tetragonal VAl3 (vanadium trialuminide) [#139] (D022 structure, shear on the (010) plane in the [100] direction, remaining stresses relaxed to zero) was studied in r²SCAN, where its distance between the Al-Al neighbours that the load stretches most (at 0% shear strain) equals 2.646 Å, its distance between the Al-Al neighbours that the load stretches most (at 1.4% shear strain) equals 2.665 Å, its distance between the Al-Al neighbours that the load stretches most (at 3.5% shear strain) equals 2.695 Å, its distance between the Al-Al neighbours that the load stretches most (at 7% shear strain) equals 2.749 Å, its distance between the Al-Al neighbours that the load stretches most (at 10.5% shear strain) equals 2.808 Å and its distance between the Al-Al neighbours that the load stretches most (at 14% shear strain) equals 2.871 Å.
Within r²SCAN, cubic PtAl2 (platinum dialuminide) [#225] (C1 (fluorite) structure, hydrostatic pressure held at 4 GPa, pulled along [100] with the remaining stresses relaxed to that hydrostatic state, stress and strain zeroed after pressurization) is found to have a distance between the Al-Al neighbours that the load stretches most (at 0% tensile strain) of 2.924 Å, a distance between the Al-Al neighbours that the load stretches most (at 1% tensile strain) of 2.953 Å, a distance between the Al-Al neighbours that the load stretches most (at 2.5% tensile strain) of 2.997 Å, a distance between the Al-Al neighbours that the load stretches most (at 5% tensile strain) of 3.070 Å and a distance between the Al-Al neighbours that the load stretches most (at 7.5% tensile strain) of 3.143 Å.